Computed values

crystal; space group; functional; remark; result
CdInAsS; R3m, rhombohedral; r²SCAN+SOC; The undoped crystal's own electrons and holes change the coefficient by 10 μV/K or more up to 10¹⁸ per cm³ at 600 K and up to 10¹⁹ at 900 K, and the second set's often at heavier doping and lower temperature too. Those values, of which some even have their sign reversed, hang on the gap, and on giving electrons and holes the same relaxation time. r2SCAN usually makes a gap too narrow. HSE06 gives these bands a gap of 0.80 eV; "carrier concentration n = p in the undoped material at 300 K 1.9e+14 cm^-3; carrier concentration n = p in the undoped material at 600 K 6.8e+16 cm^-3; carrier concentration n = p in the undoped material at 900 K 6.9e+17 cm^-3"
CaSc2TiO6; R3, rhombohedral; r2SCAN; -; "n (E ⊥ c) 2.145; nc 2.070"